Simulation summary

Calculations on the (100) surface of Sr2CuO2Br2 in I4/mmm (8.0 Å film) with GGA-PBE yield a calculated E_g of 0.0 eV.

Calculations on a free-standing 2D crystal of SnCuO2 in P4mm, no. 99 (3L) with PBE+D3(BJ) (remark: doubtful) yield a DOS near E_F (about ±0.2 eV) of 0.362 states/eV per atom.